Compound & Symmetry & System & Theory & Remark & Result \\
\hline
amorphous Ga-Zn oxide (Ga:Zn = 5:1) & - & O atom (bonded to 3 Ga; 2.73 Å from the defect) at interstitial H (charge -1; as H on metal; nearest metals Ga at 1.6 Å, Ga at 2.1 Å, Ga at 3.0 Å, Ga at 3.1 Å and Zn at 3.3 Å) & r2SCAN & such values missed their lab check; a learned potential made the glass; usually not the lowest form at this charge; includes a lasting rearrangement of the glass & ¹⁷O NMR quadrupolar coupling parameter C_Q 6.32 MHz; electric field gradient asymmetry parameter 0.13 \\
beta-Si$_3$N$_4$ & - & lead substitutional on silicon, total spin moment of 1 μB in the -1 charge state and 0 μB in the -2 charge state & DD-r²SCAN & one charge is never the lowest (negative U); it has rearranged away from the named sites; such values missed their lab check & E$_{em}$ for electron capture at q = -1 (vertical, if radiative) 1.01 eV; vertical photoionization energy for electron emission from charge state -2 5.11 eV; vertical luminescence energy for valence-band hole capture, initial defect charge -2 1.84 eV; E$_{opt}$ (vertical), hole photoionization to the valence band from charge -1 5.94 eV \\
diamond (C) & - & interstitial hydrogen, charge state q = 0, spin S = 1/2, defect density 1×10²⁰ cm⁻³ & PBEsol (partly with r²SCAN force constants) + T-matrix and Boltzmann transport & the same calculation in r2SCAN missed its lab check; leaves out scattering by the defect's spin or reorientation; from a small supercell, whose images affect the defect strongly & lattice thermal conductivity reduction at 300 K 48 %; increase in thermal resistivity at 300 K 0.40 m K/kW \\
a-HfO$_2$ and a-SiO$_2$ between two TiN(001) electrodes (+1.7 O/nm²) & - & O atom (bonded to 3 Hf at 2.01 to 2.36 Å; 2.8 Å from the defect's centre; 4.3 Å into the amorphous HfO2 from the electrode's outer plane) at C on O's site (2.1 Å into the amorphous HfO2 from the electrode's outer plane) in a stack & PBEsol ΔSCF on r²SCAN geometries & atoms' shifts narrowly missed their lab check; one small model of the interface; includes a wider rearrangement of the stack & E$_B$(O 1s, with defect) − E$_B$(O 1s, same atom without defect) -0.32 eV; initial-state term of ΔE$_B$(O 1s) relative to the same atom in the defect-free model -0.19 eV; ΔE$_B$^final(O 1s), screening term only, vs. the same atom without the defect -0.13 eV \\
gas-phase Nb(SiH$_3$)Cl$_4$ fragmentation yielding NbCl$_4$ and SiH$_3$ & - & - & B2GP-PLYP-D3(BJ)//ωB97X-D3(BJ) & not checked against measurements & ΔE$_{diss}$(0 K) 1.56 eV \\
bare W(110) & - & C atom (in C2H5S; bonded to 3 H and C) of the adsorbed product of the step EtSH → SEt* + H* (EtSH dissociates at a bond to H), coverage 0.88 per nm² & r²SCAN on r²SCAN+rVV10 geometries & the product may have lower forms & Bader atomic charge q(C) in the electronic ground state 0.03 e; Q$_{Bader}$ of C (final state, incl. core-hole charge) -1.11 e; adsorbate Bader electron gain in the core-hole state (overstates charge transfer) 0.48 \\
atomic Cl adsorbed on dried amorphous SiO2, with strained, exposed Si and 1.4 free OH per nm² & - & coverage of 0.69 × 10¹⁴ cm⁻² & rev-vdW-DF2//r²SCAN+rVV10 & the same calculation in r2SCAN+rVV10 missed its lab check; one small patch, and a learned potential made the glass; the surface is metastable, as it has a lower form & electronic adsorption energy ΔE$_{ads}$, exothermic negative -1.16 eV; E$_{ads}$ (vs. ½ Cl$_2$) 0.26 eV \\
CCHO* dissociation to CCO* + H* at the (10$\bar{1}$1) surface of ruthenium & - & - & r²SCAN+rVV10//rev-vdW-DF2 & not checked against measurements & surface reaction energy ΔE, each adsorbate in its own cell -0.29 eV \\
TiB2 & P6/mmm & dissolved Ru, rich limits set by the pure elements or spontaneous vacancies, ignoring other compounds & RPBE on r²SCAN geometries & the same calculation in r2SCAN missed its lab check; may not be converged with the cell's size; this route is in doubt & equilibrium E$_a$ for Ti-vacancy-assisted diffusion from the ground-state site, Ti-rich 9.67 eV; activation energy for Ti-vacancy-mediated diffusion at equilibrium under B-rich conditions, referenced to the most stable site 6.57 eV \\
tetragonal Pt$_3$Ge & I4/mcm & r²SCAN geometry & r²SCAN + Boltzmann transport with a constant mean free path & not checked against measurements; the lattice has imaginary phonons at 295 K in one or more functionals & Δρ$_⊥$/ρ$_0$ (orbital, averaged over three axes, Bλ = 100 T·nm) 3.9 %; Δρ$_⊥$/ρ$_0$ (orbital, averaged over three axes, Bλ = 1000 T·nm) 150 %; longitudinal orbital MR ratio [ρ(B) − ρ(0)]/ρ(0) at Bℓ = 100 T nm, three-axis mean 0.93 %; longitudinal orbital MR ratio [ρ(B) − ρ(0)]/ρ(0) at Bℓ = 1000 T nm, three-axis mean 12 % \\
SiO$_2$ on (001) silicon (model 2) & - & Si atom (bonded to 1 O at 1.69 Å and 3 Si at 2.35 to 2.45 Å; 1.7 Å from the defect's centre; 2.6 Å into the Si from the interface) at a regular Si-Si bond with added S (charge 0; 1.6 Å into the Si from the interface) in a stack & HSE06 ΔSCF & atoms' shifts narrowly missed their lab check; one small model of the interface; the passivant doesn't stay bonded at the defect; the named bond stays whole, and another breaks; the frozen core made Si's shifts 12% too large in test molecules & Si 2p core-level shift relative to the mean binding energy inside defect-free Si 1.04 eV \\
indium zinc oxide (amorphous, 1 In per 2 Zn) & - & O atom (bonded to 1 In and 2 Zn; 2.62 Å from the defect) at interstitial H (charge -1; as H on metal; nearest metals Zn at 1.6 Å, In at 1.9 Å, Zn at 2.7 Å, Zn at 2.8 Å and Zn at 2.8 Å) & LAK on r²SCAN geometries & such values missed their lab check; a learned potential made the glass; the structure isn't a minimum in HSE06; usually not the lowest form at this charge; the sign means little, as η is near 1 & ¹⁷O NMR quadrupolar coupling parameter C_Q 3.76 MHz \\